According to rev-vdW-DF2 on r2SCAN+rVV10 geometries, the reaction Al-O + H2 → Al-H + H-O of one molecule with one Al-O bond in LaAlO3 in non-crystalline form (at a representative 1.78 Å Al–O bond, with the attacked Al coordinated by 4 O, and the leaving O by 2 Al and 1 La at 114° and 122° to that bond) (remark: the same calculation in r2SCAN+rVV10 missed its lab check on reaction energies; a learned potential made the glass; other bonds change too; the search is unsure in glasses with a metal) has a ΔE_r with respect to the isolated gas molecule and the empty glass host (exothermic if < 0) of 1.73 eV.
According to r2SCAN+rVV10, the reaction O-Ta(NtBu)(NEt2)2* + H2O → O-Ta(NtBu)(NEt2)(OH)* + HNEt2 (co-reactant's ligand exchange; following O-H* + Ta(NtBu)(NEt2)3 → O-Ta(NtBu)(NEt2)2* + HNEt2; the grafted Ta is bonded to one O and two OH of the surface) on hydroxylated α-phase Al2O3(0001) at 15.3 bridging OH per nm² (simulation box cross-sectional area: 1.37 nm2) has a TS bond length of the new H-N bond of 1.28 Å, a TS bond length of the new Ta-O bond of 2.31 Å, a TS bond length of the scissile O-H bond of 1.20 Å, a TS bond length of the scissile Ta-N bond of 2.24 Å and a lower bound on the magnitude of the TS imaginary frequency of 814 cm⁻¹.
According to r2SCAN+rVV10, the etch step (*O)3SiF + CF4(g) → (*O)2SiF2 + *OCF3 (CF4 breaking the Si-O back bond) on amorphous SiO2 with a surface OH density of 4.1 nm⁻² (central Si with r(Si–F) = 1.58 Å and r(Si–O) = 1.60, 1.61, 1.63 Å before reaction, scissile bond 1.63 Å, A_cell = 1.45 nm²) (remark: one patch of a glass that a learned potential made; one site of one small amorphous model; the reference surface relaxed to a lower form; the surface is metastable, as it has a lower form; charges from the smooth valence density) has a net Bader charge on the O atom involved in the reaction at the transition state of -1.60 e, a net Bader charge on the Si atom involved in the reaction at the transition state of 3.27 e, a net Bader charge on the C atom involved in the reaction at the transition state of 2.67 e and a net Bader charge on the F atom involved in the reaction at the transition state of -0.84 e.
According to r2SCAN, the fcc Cu Σ13 (431)[-111] symmetric tilt grain boundary containing Ta (solute concentration at the boundary of 1 atom/0.98 nm²) (remark: this method missed its lab check) has a segregation energy at the most stable site, relative to a substitutional site in bulk Cu (negative = favorable segregation) of -0.81 eV.
At the r2SCAN molecular dynamics level, the recoil ejection of F from the surface of HfO2(-111) in its monoclinic phase, terminated by 2.3 terminal and 2.3 bridging OH per square nanometre, with HF then added at 0.8 per square nanometre (single trajectory, F bonded to 1 surface Hf atom and 0.16 Å lower than the highest atom, given 8.036 eV of kinetic energy along the outward normal, 1.31 nm² supercell, T = 0 K) shows a potential energy gained by the system at time 6.12 fs of 1.17 eV, a potential energy gained by the system at time 12.89 fs of 2.50 eV, a potential energy gained by the system at time 19.12 fs of 3.32 eV, a potential energy gained by the system at time 27.3 fs of 4.07 eV, a potential energy gained by the system at time 36.16 fs of 4.61 eV and a potential energy gained by the system at time 43.66 fs of 4.92 eV.
At the LAK on r2SCAN geometries level, a Ga atom (bonded to 6 O at 1.89 to 2.08 Å) in amorphous In-Ga-Zn-O (In:Ga:Zn = 1:4:1) (no defects, quench #7) (remark: such values missed their lab check; a learned potential made the glass; the sign means little, as η is near 1) shows a ⁷¹Ga quadrupole coupling constant (C_Q) of -11.0 MHz.
According to r2SCAN with a full core hole, an O atom (of a hydroxyl; neighbours Ga at 1.88 Å (which has 5 O), In at 2.21 Å (6 O); H at 0.971 Å; 0.97 Å from the defect) at interstitial H (charge +1; as a hydroxyl; nearest metals Ga at 2.4 Å, In at 2.4 Å, Zn at 2.5 Å, Ga at 2.6 Å and Ga at 2.9 Å) in amorphous In-Ga-Zn-O (In:Ga:Zn = 2:3:1) (broadening of 1 eV, energy axis shifted so the ZnO peak matches experiment) (remark: not checked against measurements; a learned potential made the glass) has an O K-edge XANES peak height (absolute cross section, peak 1 of 3) of 1.48 Mb, an absolute height of the 2nd of 3 peaks in the oxygen K-edge absorption spectrum of 0.98 Mb and an oxygen K-edge X-ray absorption cross section at peak 3 of 3 of 0.56 Mb.
At the RPBE//r2SCAN+rVV10 level, the ligand transfer F* + Al(CH3)3 → CH3* + AlF(CH3)2, which hands CH3 to the added Al atom (originally bonded to 5 F; already with 2 CH3 in place of as many F) on α-AlF3(01-12) with an added AlF3 monomer (periodic surface cell, 1.92 nm² in area) (remark: not checked against measurements; other bonds change too) shows a reaction energy from the separated reactants to the adsorbed products, before desorption of 0.04 eV.
At the r2SCAN level, Ta on Si's site at the Si core of the basal 30° Shockley partial in SiC in P63mc (4H polytype, Burgers vector 1/3⟨1-100⟩, line along ⟨11-20⟩, glide plane (0001), core structure: glide set, with its core atoms paired along the line, one defect per 12.3 Å of line) (remark: not checked against measurements) shows a Fermi level above the bulk VBM at which the defect at the core changes between charge states +1 and 0 of 1.76 eV and a (+1/0) transition level above the bulk valence band maximum for the defect in bulk material of 2.18 eV.
According to LAK ΔSCF on r2SCAN geometries, a Ga atom (with a share of the trapped electrons; neighbours O at 1.86, 1.94 and 2.00 Å; nearest metal Zn at 2.47 Å; 1.85 Å from the defect) at an O vacancy (charge 0; the missing O was bonded to 2 Ga and 1 Zn; nearest metals Zn at 1.5 Å, Ga at 1.8 Å, Ga at 2.1 Å, Zn at 3.1 Å and Zn at 3.3 Å) in amorphous In-Ga-Zn-O (In:Ga:Zn = 1:1:2) (remark: not checked against measurements; a learned potential made the glass; includes a lasting rearrangement of the glass) has a Ga 2p core-level binding energy shift relative to the Ga average in the defect-free film of -0.55 eV.
According to r2SCAN+rVV10, the band of the Ga-O stretch of OH bonded to Ga (mixed with the bend of OH bonded to two Zn; the lower in wavenumber of 2 such; 2 modes per cell) at the reacting site before the step O-H* + MoO2Cl2 → O-MoO2Cl* + HCl on amorphous InGaZnO4 with 6.9 OH per nm² (1.2 nm² cell) (remark: not checked against measurements; one small patch, and a learned potential made the glass) has an out-of-plane IR intensity per cell of 25 km/mol.
According to harmonic transition-state theory on r2SCAN+rVV10//rev-vdW-DF2, SiHCl3* → SiHCl2* + Cl* on a CoSi(100) slab (Co/Si-terminated) with a preadsorbed Cl coverage of 8.5 nm⁻² (slab area 1.17 × 10⁻¹⁴ cm² per cell) (remark: the same calculation in rev-vdW-DF2 missed its lab check on clean surfaces' barriers; the saddle has no imaginary mode on a rigid slab; the layer rearranges into a higher form than its reference, and a lower one may exist; any barrier to entering the layer is left out; the slab's lower magnetic state isn't used) has a log10 of the reactive sticking coefficient at 300 °C, neglecting site blocking by the layer of -25.0.
According to ωB97X-D3(BJ), the reaction of Ta(CH3O)4(OH) with H2O to form Ta(CH3O)3(OH)2 and CH3OH in the gas phase has a r_Ta–O (new bond in product 1) of 1.94 Å, a Mayer bond order of the new Ta-O bond in the first product of 1.09, a Hirshfeld stockholder charge on the first product's tantalum atom of 0.87 e, a d(H–O) of the new bond in the second product of 0.96 Å and a Mayer bond order of the second product's new hydrogen–oxygen bond of 0.98.
At the r2SCAN+rVV10 level, the W(110)/w-AlN(0001)/W(110) capacitor in short circuit (8 cation planes thick, bcc W strained to fit the film, abrupt single-domain model, polarized from bottom to top, with one N vacancy in the outermost layer at the top interface, one per 42 Å², neutral cell) (remark: not checked against measurements) shows a shortest vacancy–Al distance after geometry optimization of 1.86 Å.
At the optB88-vdW//rev-vdW-DF2 level, decomposition of adsorbed RhCl(CO)2 to adsorbed RhCl(CO) and adsorbed CO on Rh(211) with 5.6 preadsorbed Cl atoms per nm² (slab area 1.07 × 10⁻¹⁴ cm² per cell) (remark: the same calculation in rev-vdW-DF2 missed its lab check on clean surfaces' barriers; the layer rearranges into a higher form than its reference, and a lower one may exist; any barrier to entering the layer is left out) shows a transition-state energy referenced to the vapour-phase reactant of -2.61 eV.
According to DD-r2SCAN, a beryllium–iron defect pair (Be_i–Fe_Ga) in gallium nitride (GaN) (lowest formation energy configuration for each q) (remark: not checked against measurements) has a lowest principal value of the elastic dipole tensor for q = +2, E_F = E_VBM (positive = expansive) of 9.5 eV, a middle of the three eigenvalues of the elastic dipole P, charge state q = +2, Fermi level pinned at the VBM, P > 0 for expansion of 10.0 eV and a largest elastic dipole eigenvalue at charge +2, Fermi energy at the valence-band maximum (positive if the lattice expands) of 11.4 eV.
At the PBEsol ΔSCF on r2SCAN geometries level, a zinc–germanium defect pair (Zn_Ga–Ge_Ga) in β-gallium oxide in No. 12 (charge 0, on the Ga site with 4 O at 1.84 to 1.87 Å, atom: Ge with 4 O at 1.74 to 1.79 Å, part of the defect) (remark: such values missed their lab check) shows a ΔE_B(Ge 2p) relative to Ge_Ga (q = +1) of -0.51 eV.
According to HISS, a V_O–H complex near the Al2O3/GaN(0001) interface (1.1 Å deep in a-Al2O3 on Ga-face GaN (0001), interface 1) (remark: one site in one model; includes a wider rearrangement of the stack; not checked against measurements) has a binding energy of H relative to a free H atom (positive if bound), charge state +1 before and after binding of 3.65 eV.
At the r2SCAN level, an O atom (bonded to 1 In and 2 Ga; to 2 In and 2 Ga without the defect; 3.23 Å from the defect) at an O vacancy (charge 0; the missing O was bonded to 2 In and 1 Ga; nearest metals In at 1.4 Å, Ga at 1.8 Å, In at 2.9 Å, In at 3.3 Å and Zn at 3.5 Å) in amorphous In-Ga-Zn oxide (In:Ga:Zn = 3:1:1) (remark: not checked against measurements; a learned potential made the glass; includes a lasting rearrangement of the glass; with the core hole its sign may differ) shows a ΔE_B(O 1s, initial state) with respect to the pristine-film O average of 0.56 eV and an O 1s binding energy shift in the initial-state approximation, relative to the same atom without the defect of -0.05 eV.
At the HSE06 on r2SCAN geometries level, a Zn atom (neighbours O at 1.90, 2.01 and 2.17 Å; H at 1.63 Å; nearest metal Zn at 2.62 Å; 1.63 Å from the defect) at an O vacancy holding two H (charge 0; as two H on metals; the missing O was bonded to 1 Ga and 3 Zn; nearest metals Ga at 1.6 Å, Zn at 2.1 Å, Zn at 2.2 Å, Zn at 3.0 Å and Zn at 3.5 Å) in amorphous gallium zinc oxide with an atomic Ga:Zn ratio of 1:5 (remark: such values missed their lab check; a learned potential made the glass; includes a lasting rearrangement of the glass) shows a ⁶⁷Zn quadrupolar coupling constant C_Q of 39.7 MHz and a quadrupolar asymmetry parameter η_Q of 0.76.
According to r2SCAN-D4//rev-vdW-DF2, the sublimation 1/2 Ga2(C5H10N)2(Me)4(s) → GaC7H16N(g) (C5H10N has SMILES [NH-]C1CCCC1) (molecular crystal, space group P21, hypothetical packing copied from the Al analogue) (remark: the same calculation in rev-vdW-DF2 missed its lab check on differences between like compounds) has a static energy of sublimation ΔE_sub, phonons and molecular vibrations excluded of 159.1 kJ mol⁻¹ and a molar enthalpy of sublimation at T = 298 K of 152.8 kJ mol⁻¹.
According to HISS, defect complex of an oxygen vacancy and an added hydrogen atom near the a-HfO2/a-SiO2 heterointerface (5.5 Å into the a-HfO2 from interface 1) (remark: one site in one model; not checked against measurements) has a binding energy of H relative to a free H atom (positive if bound), charge state +1 before and after binding of 3.77 eV and a hydrogen binding energy (positive when bound, relative to the free atom) for E_F at the bottom of the conduction band of amorphous HfO2 of 2.38 eV.
At the PBE0-D3(BJ)//ωB97X-D3(BJ) level, the reactant complex of the gas-phase reaction Ru(C2H5)Cp(CO)2 + Si(O)(OSiH3)2 → Ru(OSi(OSiH3)2(CH2CH3))Cp(CO)2 (singlet; second reactant: a molecular model of a silanone, which is an Si=O; surface modeled: silica) (remark: not checked against measurements) shows an enthalpy relative to the separated reactants at 298 K of -53.9 kJ mol⁻¹.
According to r2SCAN + T-matrix and Boltzmann transport, substitutional rhodium on the silicon site (Rh_Si) in β-silicon nitride in No. 176 (+1 charge state, excluding phonon scattering by free carriers, isotropic average) (remark: this method missed its lab check on dopants that give free carriers; the defect's scattering is probably a little low; may not be converged in the phonon mesh; this method makes the pure crystal's conductivity far too high) has a lattice thermal conductivity (LTC) with 1 × 10^17 defects/cm^3 at room temperature of 203 W m⁻¹ K⁻¹, a lattice thermal conductivity at room temperature for a defect concentration of 1 × 10¹⁸ cm⁻³ of 192 W m⁻¹ K⁻¹, a phonon thermal conductivity at room temperature and a defect density of 1 × 10¹⁹ cm⁻³ of 142 W m⁻¹ K⁻¹ and a k_ph (300 K, defect conc. 1e20 cm⁻³) of 62.8 W m⁻¹ K⁻¹.
At the HSE06-D3(BJ)//r2SCAN+rVV10 level, the etch step (*Si)(*SiH)2Si• + BCl3(g) → (*Si)(*SiH)2SiCl + BCl2(g) (the dangling bond taking Cl from BCl3) on H-Si(110) surface with each top Si atom singly terminated (simulation box with 1.25 nm² in-plane area) (remark: its k-points omit Γ, so the gap may be too wide) shows a lowest unoccupied orbital energy ε_LUMO of the slab relative to E_vac (post-step, any volatile product removed) of -3.20 eV.
At the HISS level, an O vacancy with added H near the interface of amorphous ZrO2 on amorphous Al2O3 (1.9 Å into the amorphous Al2O3 from interface 1) (remark: one site in one model; a lower structure may be missing; the passivant doesn't stay bonded at the defect; includes a wider rearrangement of the stack; not checked against measurements) shows a dissociation energy for release of a free H atom, E_F = E_VBM of a-ZrO2 of 5.83 eV and a dissociation energy for release of a free H atom, E_F at midgap of a-ZrO2 of 2.90 eV.
According to r2SCAN-D4//ωB97X-D3(BJ), the reactant complex of the gas-phase protolysis Ta(OH)2Cl3 + H2O → Ta(OH)3Cl2 + HCl (singlet) (remark: not checked against measurements) has an enthalpy relative to the separated reactants at 298 K of -73.7 kJ mol⁻¹.
At the r2SCAN+rVV10 + SOC level, Mo-substitutional Bi in freestanding ML 2H-MoTe2 (remark: such values missed their lab check) shows an E(+/0) - E_VBM of -0.04 eV, an E_CBM - E(+/0) of 1.07 eV, a Fermi-level position of the +1/0 charge-state transition, with the vacuum level as zero of -4.98 eV, an E(0/-) - E_VBM of 0.58 eV, an E_CBM - E(0/-) of 0.46 eV and a Fermi-level position of the 0/-1 charge-state transition, with the vacuum level as zero of -4.37 eV.
According to HSE06, substitutional tellurium (Te_Ge) in germanium (Ge) (lowest formation energy configuration for each q) has a defect relaxation volume in charge state +2 at E_F = E_VBM of 18.1 Å3, a relaxation volume of the defect with charge +2, electron chemical potential at the CBM of 34.3 Å3, a dΔE_f/dε for (001) in-plane biaxial strain (positive in tension), q = +2, ε_F = 0 at the VBM of -106 meV/% and a dE_f/dε (uniaxial stress ∥ [110], tensile ε > 0, q = +2, E_F = E_VBM) of -52 meV/%.
At the r2SCAN level, As substituting for Si at the coincidence interface of C54 TiSi2(001) with N-terminated TiN(111) (on Si site 2.2 Å from the interface plane, solute coverage 1 atom/1.38 nm², coincidence of 7:19 surface cells, twist angle 4.2°, in-plane strain in TiN of -3.1% and -3.6%, axes ordered a < b < c) (remark: not checked against measurements; an idealized interface, with no sites tried inside the TiN; the solute relaxes over 1 Å off that site) shows a ΔE_seg from a substitutional site in bulk TiSi2 (negative = attractive) of 0.12 eV.
According to ωB97X-D3(BJ), gaseous RhH(Me-amd)(PH2)(CO) (Me-amd: N,N'-dimethylacetamidinate) has a dipole moment μ of 3.68 D.
According to HSE06, the C interstitial near the SiO2/4H-SiC(1-100) interface (1.1 Å into the amorphous SiO2 from interface 1, bonded to 1 C + 1 O at charge +2, bonded to 1 O at charge -2, Fermi level at the VBM of 4H-SiC, against graphite) (remark: one site in one model; includes a wider rearrangement of the stack; not checked against measurements) has a ΔH_f (q = +2) of -0.08 eV.